InAl3PAs3 [No. 8] / PET-OMat-S (machine-learned potential) / highest Γ-point phonon frequency of the simulation cell 258.8 cm⁻¹ / enthalpy of mixing ΔH_mix from the C2/m end members In4PAs3 and Al4PAs3 15.68 meV per atom